| compound | system | functional | remark | Gibbs free energy barrier at 25 °C (largest rise from the reactants or any preceding minimum) [kJ mol⁻¹] | base-10 logarithm of the per-bond Eyring rate in s⁻¹ at 25 °C and a pre-associated etchant concentration of 1 mol L⁻¹ |
|---|---|---|---|---|---|
| oxidation of the Si-Ge linkage of the cluster Si(OH)₃-GeH₃, modelling SiGe, by aqueous CH₃COOOH in the presence of HF | 3 further explicit waters, etchant at 1 mol/L, its parts already together, multistep oxidation | ωB97M-V/SMD//B3LYP-D4 | this method missed its lab check; ωB97M-V's barriers for Ge and SiGe are far above those from measured etch rates | 85.5 | -2.2 |